Simulation summary

| formula | symmetry | system | functional | remark | result |
|---|---|---|---|---|---|
| AgP15 | P-1 | holes | r2SCAN with spin–orbit coupling | The undoped crystal's own electrons and holes change the coefficient by 10 μV/K or more up to 10¹⁸ per cm³ at 900 K, and the second set's often at heavier doping and lower temperature too. Those values hang on the gap, and on giving electrons and holes the same relaxation time. r2SCAN usually makes a gap too narrow. HSE06 gives these bands a gap of 1.64 eV | S (900 K, doping 1e+18 cm⁻³) 640 uV/K; S (900 K, doping 1e+19 cm⁻³) 487 uV/K; S (900 K, doping 1e+20 cm⁻³) 289 uV/K; S (900 K, doping 1e+21 cm⁻³) 89 uV/K |
| Sr₃InP₃ | #62 | at T = 600 K | r2SCAN+rVV10 | - | v_median of heat carriers along the axis of largest κ 1.6 km s⁻¹; median lifetime of heat-carrying phonons along the direction of highest thermal conductivity 4.4 ps |
| ordered Hg₀.₄Cd₀.₆Se₀.₂S₀.₈ | #119 | - | r2SCAN and r2SCAN+rVV10 | - | maximum polar-mode LO frequency ωLO 288 cm^-1 |
| CuFe2(P2O7)2 | P21/c | - | r2SCAN+U and HSE06 | - | static dielectric constant 7.3 |